{"compound": "N2O6Zn", "space_group": "Pa-3, No. 205", "system": "Al substitutional on Zn (Al_Zn), 1 out of 4", "method": "GGA-PBEsol", "lattice constant a [angstrom]": 7.399, "average distance from the dopant site to its 6 nearest neighbors [angstrom]": 1.904, "change in average atomic volume [%]": -3.981}
{"compound": "β-elemental tin", "space_group": "I4_1/amd, No. 141", "system": "substitutional Al atom (Al_Sn), Al doping level: 12.5%", "method": "GGA-PBE", "lattice constant a [angstrom]": 5.860, "cell parameter along the c axis [angstrom]": 3.164, "average distance from the dopant site to its 6 nearest neighbors [angstrom]": 2.966, "change in average atomic volume [%]": -4.333}
{"compound": "YBr3 (yttrium(III) bromide)", "space_group": "C2/m, No. 12", "system": "2D slab, 2L", "method": "DFT-LDA", "conduction band minimum below the vacuum level [eV]": 3.90}
{"compound": "Al3Co", "space_group": "Pm-3m, No. 221", "system": "(1 1 1) facet, t_film = 8.6 Å", "method": "DFT-LDA", "average nearest-neighbor distance ⟨dNN⟩ [angstrom]": 2.530, "film thickness (nucleus to nucleus) [angstrom]": 6.685, "minimum nearest-neighbour distance [angstrom]": 2.468}
{"compound": "In3AlAs4", "space_group": "Cm", "system": "(010) surface, 4.2 Å film", "method": "HSE06@PBE", "ionization potential (IP) [eV]": 5.56}
{"compound": "AsGa3P2", "space_group": "P1, No. 1", "system": "neutral P-site vacancy (V_P) (site 3 of 4), 24 atoms per supercell, pure elements as reference", "method": "r²SCAN", "remark": "doubtful: it includes the strain energy of another functional's geometry", "ΔEf [eV]": 3.59}
{"compound": "ordered RuP0.5As0.5", "space_group": "Pmn2_1, No. 31", "method": "GGA-PBEsol", "ΔHf [eV/atom]": -0.44}
{"compound": "Al2NiPt", "space_group": "I4/mmm, No. 139", "method": "r2SCAN+SOC", "mean density of states in a window of roughly ±0.4 eV centred on EF [states/eV per atom]": 0.402}
{"compound": "CuO (copper(II) oxide)", "space_group": "P4_2/mmc, No. 131", "system": "(1 0 1) facet, t_film = 5.0 Å", "method": "GGA-PBE", "surface energy γ [J/m^2]": 0.69}
{"compound": "romarchite (stannous oxide)", "system": "2D slab, 3L", "method": "r2SCAN+rVV10", "ionization potential (IP) [eV]": 4.44, "lab value": "SnO (P4/nmm): ionisation energy = 4.65 eV (film, p-type, measured in air, photoelectron spectroscopy in air)"}
{"compound": "Pb3STe2", "space_group": "I4/mmm, No. 139", "system": "(1 0 0) facet, t_film = 6.7 Å", "method": "GGA-PBE", "computed bandgap [eV]": 0.00}
{"compound": "BrCl2Mg6P3", "space_group": "R32, No. 155", "method": "revPBE", "CBM effective mass [m_0]": 0.30}
{"compound": "NiH (nickel monohydride)", "space_group": "Fm-3m, No. 225", "system": "neutral B in an interstitial position (B_i), in the hydrogen-rich limit, using a cell of 32 atoms", "method": "PET-OMat-S (machine-learned potential)", "ΔEf [eV]": 0.90}
{"compound": "B2 CoFe", "space_group": "Pm-3m", "method": "GGA-PBEsol", "mean density of states in a window of roughly ±0.2 eV centred on EF [states/eV per atom]": 0.760, "mean Fermi velocity ⟨vF⟩ [10⁵ m/s]": 3.703, "spin polarization ratio near the Fermi energy [%]": -59.31, "maximum spin magnetic moment on a single atom [Bohr magnetons]": 2.714, "lab value": "ordered moment = 3 μB (B2, for Fe, ordered alloy, approximate value, polarised neutron diffraction)"}
{"compound": "FH3Na4", "space_group": "P4/mmm, No. 123", "system": "(1 1 0) facet, t_film = 9.5 Å", "method": "HSE06@PBE", "computed bandgap [eV]": 4.26}
{"compound": "PtBi2", "space_group": "I4/mmm", "system": "(100) surface, 6.8 Å film", "method": "GGA-PBE", "remark": "doubtful: it includes the strain energy of another functional's geometry", "surface energy γ [J/m^2]": 0.75}